TiNiCoAl (space group F4̄3m, no. 216), at 8 gigapascals by SevenNet-l3i5 (machine-learned potential) (remark: without LO-TO splitting) → highest zone-center phonon frequency 273 cm-1
Zn₂GaAl₃O₈ (space group R3̄m, no. 166) by DFT (PBEsol) (remark: without LO-TO splitting) → highest zone-center phonon frequency 731 cm-1
Lu₆As₂PSb₃ (space group C2/m, no. 12) by r2SCAN meta-GGA (remark: without LO-TO splitting) → highest zone-center phonon frequency 260 cm-1
KLaSn₂O₆ (space group C2/m, no. 12) by HSE06 hybrid DFT (remark: without LO-TO splitting) → highest zone-center phonon frequency 758 cm-1
Li₂AgBiBr₆ (space group R3, no. 146) by r2SCAN+D3(BJ) (remark: without LO-TO splitting) → highest zone-center phonon frequency 239 cm-1
Cu3AgIn (space group Cm), at 5 GPa by r2SCAN meta-GGA (remark: without LO-TO splitting) → highest zone-center phonon frequency 213 cm-1
AlVO₄ (space group F4̄3m, no. 216) by PBEsol+U (remark: without LO-TO splitting) → highest zone-center phonon frequency 1032 cm-1
TiNi₂Si₂ (space group I4/mmm, no. 139) by HSEsol (remark: without LO-TO splitting) → highest zone-center phonon frequency 571 cm-1
SnSe₂ (space group I4̄2d, no. 122), [110] axis strained uniaxially by -4.5% by PET-OMat-S (machine-learned potential) (remark: without LO-TO splitting) → highest zone-center phonon frequency 231 cm-1
Fr₂AsOCl₄F (space group I4mm, no. 107), [001] axis strained uniaxially by -1.6% by PET-MAD-S 1.6 (machine-learned potential) (remark: without LO-TO splitting) → highest zone-center phonon frequency 825 cm-1
ScZrCu4Ga2 (space group P-6m2) by MACE-MPA-0 (machine-learned potential) (remark: without LO-TO splitting) → highest zone-center phonon frequency 217 cm-1
Ta₂Mo (space group P3̄m1, no. 164) by HSE06 hybrid DFT (remark: without LO-TO splitting) → highest zone-center phonon frequency 218 cm-1
In₄AlN₂As₃ (space group R3m, no. 160) by r2SCAN meta-GGA (remark: without LO-TO splitting) → highest zone-center phonon frequency 537 cm-1
Sc₈Zr₂ZnHg (space group I4/mmm, no. 139), [110] axis strained uniaxially by -1% by PET-OMAD-S (machine-learned potential) (remark: without LO-TO splitting) → highest zone-center phonon frequency 211 cm-1
Mg2Hg3Se3Te2 (space group R3m), +3% biaxial strain in the (0001) plane, other dimensions held by DFT (PBEsol) (remark: without LO-TO splitting) → highest zone-center phonon frequency 282 cm-1
Ba₃Au₂Zn₂As₄ (space group P3̄m1, no. 164) by HSE06 hybrid DFT (remark: without LO-TO splitting) → highest zone-center phonon frequency 202 cm-1
L12 Pt₃Ni by r2SCAN meta-GGA (remark: without LO-TO splitting) → highest zone-center phonon frequency 201 cm-1
Li₂Ga₂Se₃Te (space group C2, no. 5), -1% (010) biaxial strain by r2SCAN meta-GGA (remark: without LO-TO splitting) → highest zone-center phonon frequency 344 cm-1
AlSe (space group R3m) by r2SCAN+D3(BJ) (remark: without LO-TO splitting) → highest zone-center phonon frequency 465 cm-1
Hg₂Mg₂Se₃Te (space group P4̄m2, no. 115) by DFT (PBEsol) (remark: without LO-TO splitting) → highest zone-center phonon frequency 286 cm-1
NbNiSi2 (space group P4/nmm) by PET-OMat-S (machine-learned potential) (remark: without LO-TO splitting) → highest zone-center phonon frequency 373 cm-1
In₆S₂Se₂Te₅ (space group C2/m, no. 12), in the unit cell of Sb₆S₂Se₂Te₅ by r2SCAN+D3(BJ) (remark: without LO-TO splitting) → highest zone-center phonon frequency 271 cm-1
HfSH₂ (space group R3m, no. 160) by r2SCAN meta-GGA (remark: without LO-TO splitting) → highest zone-center phonon frequency 1469 cm-1
ScMnRhPt (space group F4̄3m, no. 216) by MACE-MPA-0 (machine-learned potential) (remark: without LO-TO splitting) → highest zone-center phonon frequency 237 cm-1